When Ba2Sb4Sn2Sr [C2/m] is calculated with r2SCAN+rVV10, the intensity reflection coefficient at 450 nm is 46 %, the intensity reflection coefficient at 550 nm is 42 %, the intensity reflection coefficient at 633 nm is 42 % and the intensity reflection coefficient at 650 nm is 41 %. When GePd3 [Pnma] is calculated with r²SCAN, the intensity reflection coefficient at 450 nm is 52 %, the intensity reflection coefficient at 550 nm is 58 %, the intensity reflection coefficient at 633 nm is 59 % and the intensity reflection coefficient at 650 nm is 59 %. We ran r²SCAN on Ge4Rh6Y [P-6m2] and found that its intensity reflection coefficient at 450 nm is 51 %, its intensity reflection coefficient at 550 nm is 49 %, its intensity reflection coefficient at 633 nm is 55 % and its intensity reflection coefficient at 650 nm is 56 %. When Fe2GeTa [Fm-3m] is calculated with r²SCAN, the intensity reflection coefficient at 450 nm is 47 %, the intensity reflection coefficient at 550 nm is 49 %, the intensity reflection coefficient at 633 nm is 49 % and the intensity reflection coefficient at 650 nm is 49 %.